Simulation summary

r2SCAN+rVV10 predicts that an isolated slab with 8 metal-atom layers built from bulk P42/nmc ZrO₂ in the (100) orientation (4 adsorbed H₂O per face per 37 Å² surface unit cell, indices based on a 3.6 × 3.6 × 5.2 Å unit cell) (remark: not checked against measurements) has a change from the bulk in the spacing between cation layers 1 and 2 (counted from the surface, mean of both faces) of -9.9 %, a change from the bulk in the spacing between cation layers 2 and 3 (counted from the surface, mean of both faces) of 6.6 %, a change from the bulk in the spacing between cation layers 3 and 4 (counted from the surface, mean of both faces) of -4.6 % and a change from the bulk in the spacing between cation layers 4 and 5 (counted from the surface, mean of both faces) of 4.4 %.

r2SCAN+rVV10 gives the 10-cation-layer free-standing (112̄0) slab of hexagonal wurtzite ZnO (P63mc) (1 HF adsorbed on each surface per 29 Å² cell) (remark: not checked against measurements) a change from the bulk in the spacing between cation layers 1 and 2 (counted from the surface, mean of both faces) of -5.0 %, a change from the bulk in the spacing between cation layers 2 and 3 (counted from the surface, mean of both faces) of 1.9 %, a change from the bulk in the spacing between cation layers 3 and 4 (counted from the surface, mean of both faces) of -0.8 %, a change from the bulk in the spacing between cation layers 4 and 5 (counted from the surface, mean of both faces) of 0.5 % and a change from the bulk in the spacing between cation layers 5 and 6 (counted from the surface, mean of both faces) of -0.3 %.